DFT results

Q: What does vdW-DF2 give for rhombohedral ordered Na₀.₅Li₀.₅NbO₃ (R3)?
A: The harmonic average of the effective mass of holes over crystal directions is 2.646 m_e.

Task: estimate the PBEsol result for monoclinic Cd₅PbS₂Se₄ (Cm) (uniaxial strain ε = -1.5% along [010]) (remark: doubtful).
Answer: harmonic average of the effective mass of holes over crystal directions 0.872 m_e

Task: estimate the GFN1-xTB (tight binding) result for beta-Si3N4 (P63/m) (+2% biaxial strain in the (10-10) plane).
Answer: harmonic average of the effective mass of holes over crystal directions 1.691 m_e, E(ε) − E(0) 9.517 meV per atom and direction-averaged in-plane stress σip (positive for tension) 6.609 GPa

Q: What does LDA give for orthorhombic BaO₆SnSrTi (Pmmm) ((100) plane strained biaxially by +2.4%, remaining dimensions unchanged)?
A: The harmonic average of the effective mass of holes over crystal directions is 1.100 m_e and the direction-averaged in-plane stress σip (positive for tension) is 9.243 GPa.

Q: What does rev-vdW-DF2 give for triclinic CuH₁₂N₂O₆Sn (P1̄) ((100) in-plane biaxial strain of -3%) (remark: doubtful)?
A: The harmonic average of the effective mass of holes over crystal directions is 2.727 m_e.

Task: estimate the LDA result for orthorhombic ClCsO₃ (Pmn2₁) ((100) in-plane biaxial strain of +3%) (remark: doubtful).
Answer: harmonic average of the effective mass of holes over crystal directions 2.696 m_e

Task: estimate the PBEsol result for monoclinic ordered Sn₀.₅Si₀.₅O₂ (P2) ((010) plane strained biaxially by +2.4%, remaining dimensions unchanged).
Answer: harmonic average of the effective mass of holes over crystal directions 4.065 m_e, E(ε) − E(0) 5.141 meV per atom and direction-averaged in-plane stress σip (positive for tension) 2.264 GPa

Q: What does GFN1-xTB (tight binding) give for monoclinic GeN₄Si₂ (Pm) ((100) in-plane biaxial strain of -1%)?
A: The harmonic average of the effective mass of holes over crystal directions is 1.956 m_e, the E(ε) − E(0) is 2.319 meV per atom and the direction-averaged in-plane stress σip (positive for tension) is -3.170 GPa.